Simulation summary

With HSE06, we obtain for the Se 3d5/2 core level of MgZn7Se8 [F-43m] a binding energy from the valence band top of 52.42 eV.
Calculations on GdNaSe₂ [R3̄m] (calculated at 600 K) with r²SCAN+rVV10 yield a lattice thermal conductivity within one 100 nm grain (a) of 2.0 W/(m K), a lattice thermal conductivity within one 100 nm grain (b) of 2.0 W/(m K) and a lattice thermal conductivity within one 100 nm grain (c) of 0.65 W/(m K).
Calculations on CuInS₃Zr [Cmcm] with r²SCAN + SOC (remark: The undoped crystal's own electrons and holes change the coefficient by 10 μV/K or more up to 10¹⁸ per cm³ at 600 K and up to 10¹⁹ at 900 K, and the second set's often at heavier doping and lower temperature too. Those values hang on the gap, and on giving electrons and holes the same relaxation time. r2SCAN usually makes a gap too narrow. HSE06 gives these bands a gap of 1.14 eV) yield a undoped conductivity over relaxation time (600 K) of 0.0098 ×10¹⁸ per Ω m s and a undoped conductivity over relaxation time (900 K) of 0.17 ×10¹⁸ per Ω m s.
Calculations on free holes in AgInS₂ [Pna2₁] with HSE06 + SOC yield a Seebeck coefficient at 900 K (doping 1e+18 per cm³) of 731 μV/K, a Seebeck coefficient at 900 K (doping 1e+19 per cm³) of 533 μV/K, a Seebeck coefficient at 900 K (doping 1e+20 per cm³) of 337 μV/K and a Seebeck coefficient at 900 K (doping 1e+21 per cm³) of 155 μV/K.
Calculations on In₅P₃S₃ [Pmm2] (calculated at 300 K) with r²SCAN+rVV10 yield a lattice thermal conductivity (a) of 8.9 W/(m K), a lattice thermal conductivity (b) of 3.6 W/(m K) and a lattice thermal conductivity (c) of 4.8 W/(m K).
With r2SCAN, we obtain for AsPRu [P2/m] (calculated at 300 K) a lattice thermal conductivity (a) of 28 W/(m K), a lattice thermal conductivity (b) of 29 W/(m K) and a lattice thermal conductivity (c) of 28 W/(m K).
With r²SCAN+U, we obtain for MgMo₂O₄ [Fd3̄m] a mean phonon frequency (Mg) of 335 cm-1, a mean phonon frequency (Mo) of 219 cm-1 and a mean phonon frequency (O) of 455 cm-1.
Calculations on HfSnS4 [P2/m] (at 300 K) with r²SCAN+rVV10 yield a lattice thermal conductivity of 5.0 W/(m K), an isotopically pure lattice thermal conductivity of 5.1 W/(m K), a lattice thermal conductivity in 100 nm grains of 3.1 W/(m K), a lattice thermal diffusivity of 3.1 mm²/s, an isochoric heat capacity of 1.64 MJ/(m³ K) and a heat capacity weighted anharmonic linewidth percent of frequency of 3.4.
With HSE06, we obtain for Ag₃Ca₂O₆Ru [C2/m] an electronic permittivity of 5.41, a refractive index of 2.33, a birefringence of 0.174, a reflectance below the gap of 0.159 and an electronic polarisability of 25.4 Å³ per formula unit.
Calculations on bowieite (Rh₂S₃) with r2SCAN yield a mean longitudinal polar phonon of 29 meV.
With HSE06 + SOC, we obtain for Sn₂Te₅ [C2/m] a undoped conductivity over relaxation time (300 K) of 0.0023 ×10¹⁸ per Ω m s, a undoped conductivity over relaxation time (600 K) of 0.13 ×10¹⁸ per Ω m s and a undoped conductivity over relaxation time (900 K) of 0.71 ×10¹⁸ per Ω m s.
Calculations on pyrite-type Se₂Zn (calculated at 300 K) with r2SCAN yield a frequency below which heat is carried (50%) of 37 cm-1 and a frequency below which heat is carried (90%) of 120 cm-1.
Calculations on MoNbW₆ [P4/mmm] with r2SCAN yield a superconducting temperature at other mu star (0.10) of 0.00 K and a superconducting temperature at other mu star (0.16) of 0.00 K.
Calculations on electrons in Mg3(BO3)F3 [P63/m] with HSE06 + SOC yield a Seebeck coefficient at 300 K (doping 1e+18 per cm³) of -407 μV/K, a Seebeck coefficient at 300 K (doping 1e+19 per cm³) of -216 μV/K and a Seebeck coefficient at 300 K (doping 1e+20 per cm³) of -70 μV/K.
With r²SCAN + SOC, we obtain for free holes in AsBi₂Mg₆N [Fm3̄m] (remark: The undoped crystal's own electrons and holes change the coefficient by 10 μV/K or more up to 10¹⁸ per cm³ at 600 K and up to 10¹⁹ at 900 K, and the second set's often at heavier doping and lower temperature too. Those values, of which some even have their sign reversed, hang on the gap, and on giving electrons and holes the same relaxation time. r2SCAN usually makes a gap too narrow. HSE06 gives these bands a gap of 0.39 eV) a Seebeck coefficient at 300 K (doping 1e+18 per cm³) of 390 μV/K, a Seebeck coefficient at 300 K (doping 1e+19 per cm³) of 203 μV/K, a Seebeck coefficient at 300 K (doping 1e+20 per cm³) of 70 μV/K and a Seebeck coefficient at 300 K (doping 1e+21 per cm³) of 53 μV/K.
Calculations on MoRhTa₂ [Fm3̄m] with PBEsol + SOC yield a plasma energy of 5.1 eV, a root mean square Fermi speed of 0.42 ×10⁶ m/s, a states of both spins at Fermi level of 0.88 per eV per atom, an electron phonon coupling lambda of 0.80, a transport electron phonon coupling of 0.82 and a phonon energy below which half of the transport coupling lies of 13 meV.